TlCl2 (I41/a): theory against experiment

Density: calculated: HSEsol 4.92 g/cm³; rev-vdW-DF2 4.83 g/cm³; r2SCAN+rVV10 4.99 g/cm³; r2SCAN 4.78 g/cm³ | lab: 4.64 g/cm³ (scheelite type)